Computed values

| Formula | Symmetry | Case | Functional | Remark | Result |
|---|---|---|---|---|---|
| LaCoSb2 | #129 | - | HISS | - | theoretical band gap 0.00 eV |
| TaSn2PtSe8 | #6 | - | DFT (LDA) | doubtful: it includes the strain energy of another functional's geometry | formation energy -0.42 eV/atom |
| Ta4B3Sn | #194 | neutral Sn_Ta center (6-fold site), 48-atom cell | HISS | - | electronic DOS in a window of about ±0.4 eV centered on the Fermi energy 0.205 states/eV per atom |
| Sc6MoO12 | #148 | Sn_Sc center, 1 in 18 | vdW-DF-C09 | doubtful: it includes the strain energy of another functional's geometry | substitutional energy 6.33 eV |
| Li2MnZrSe4 | #10 | neutral Mn_Li center (site 1 of 2), 32-atom cell, from the pure elements | DFT (LDA) | not the ground state; doubtful: it includes the strain energy of another functional's geometry | E_f 2.88 eV |
| SrAg2GaSi(100) slab | #107 | 6.7 Å film | DFT-HSE06 | - | work function Φ 3.79 eV |
| MoO2 (molybdenum(IV) oxide) | - | (111) surface slab, about 8 Å thick | DFT-r2SCAN | - | highest spin magnetic moment among all atomic sites 1.832 Bohr magnetons |
| AgIn5Te8 | #111 | As_Te center (next to 3 In), 1 in 16 | DFT-r2SCAN | - | theoretical HOMO-LUMO energy gap ΔE_HL 0.000 eV |
| Cs2VF4(100) slab | #139 | 4.2 Å film | DFT-HSE06 | not the ground state | total magnetic moment per atom 0.43 μ_B/atom |
| rhombohedral dibismuth triselenide | - | - | rVV10 | - | theoretical HOMO-LUMO energy gap ΔE_HL 0.117 eV |
| NbV6Mo2 | - | (001) surface slab, about 9 Å thick (on the ordered crystal's own axes), with Ta for the outermost V | DFT-r2SCAN | - | electronic DOS in a window of about ±0.2 eV centered on the Fermi energy 1.266 states/eV per atom |
| BaCaZn | I4mm | (110) surface, 13.6 Å film | DFT-r2SCAN | - | specific surface energy 0.45 J/m^2 |
| V5Ir4Pt | #123 | - | DFT-PBEsol | - | single-crystal elastic constant C33 427.1 GPa; single-crystal elastic constant C44 169.2 GPa; Poisson's ratio (Voigt–Reuss–Hill average) 0.298; isotropic aggregate V_P 5.634 km/s; polycrystalline transverse sound velocity 3.024 km/s; Debye temperature derived from elastic moduli 422.0 K |
| Rb2NaMnO4(010) slab | #11 | 14.9 Å film | DFT-r2SCAN | - | highest spin magnetic moment among all atomic sites 1.548 Bohr magnetons |
| K2Au4AsPSe8 | #16 | - | PBE0 | doubtful: it includes the strain energy of another functional's geometry | KAu2PSe4–KAu2AsSe4 mixing energy (I222 endmembers as reference) 0.164 meV atom⁻¹ |
| orthorhombic perovskite bismuth indate(010) slab | #33 | 11.3 Å film | HLE16 | - | E_vac − E_CBM 3.65 eV |
| Na2UTeO7 | #40 | - | DD-RSH-CAM | - | theoretical largest energy gap near the Fermi level 5.832 eV; theoretical HOMO-LUMO energy gap ΔE_HL 5.832 eV |
| MgSc3Fe2(110) slab | #123 | 11.0 Å film | DFT-PBEsol | - | work function Φ 3.70 eV |
| K2BaCd2Te4(010) slab | #12 | 9.2 Å film | GAM | doubtful: it includes the strain energy of another functional's geometry | specific surface energy 0.33 J/m^2 |
| LiBaBiI5Cl | #1 | - | DFT-PBEsol | - | electron effective mass m* 0.53 mₑ |
| CrZn6 | #139 | Cd_Zn center (site 1 of 2), 1 in 24 | vdW-DF-cx | doubtful: it includes the strain energy of another functional's geometry | substitutional energy 0.47 eV |
| Sc4C2F | R-3m | (11-20) surface, 6.6 Å film | DFT-HSE06 | - | work function Φ 3.08 eV |
| TaW2Mo | #44 | neutral W_Mo center, 36-atom cell | BEEF-vdW | - | electronic DOS in a window of about ±0.4 eV centered on the Fermi energy 0.429 states/eV per atom |
| Y2ZrC3 | C2/m | - | DFT-PBEsol | - | volume 14.7 Å³ per atom |
| V2Ru3Ge2 | R3m | (11-20) surface, 6.2 Å film | HISS | - | ionization potential (IP) 4.65 eV |
| Ni3InSnSe2 | #166 | neutral Sn_Ni center, 28-atom cell, from the pure elements | DFT-HSE06 | doubtful: it includes the strain energy of another functional's geometry | E_f 2.66 eV |
| TaVPd6 | #123 | Mo_V center, 1 in 4 | DFT-PBEsol | - | electronic DOS in a window of about ±0.4 eV centered on the Fermi energy 0.772 states/eV per atom; cell spin magnetic moment 9.918 Bohr magnetons; highest spin magnetic moment among all atomic sites 2.090 Bohr magnetons |
| BaAu2GaAl | P4/nmm | - | MACE-MPA-0 (machine-learned potential) | - | volume 23.5 Å³ per atom |
| Ba2ZnSi3 | #69 | neutral V_Si center (site 1 of 2), 24-atom cell, from the pure elements | r²SCAN+SOC | - | E_f 2.22 eV |
| CsRbNa2Se2 | #99 | - | r²SCAN0 | - | theoretical largest energy gap near the Fermi level 3.864 eV; theoretical HOMO-LUMO energy gap ΔE_HL 3.864 eV |
| Y3Au2Zn | - | (110) film, about 13 Å thick, with Ag for the outermost Au | HISS | - | work function Φ 3.52 eV |
| GeAs2Te4 | R-3m | Fe substituting for Ge, 25% Fe | r²SCAN+rVV10 | - | cell spin magnetic moment 4 Bohr magnetons; highest spin magnetic moment among all atomic sites 3.307 Bohr magnetons |